With r2SCAN, we obtain for the CuO3Sr2 (001) surface (No. 71) (6.3 Å film) a surface energy γ of 0.71 J m-2.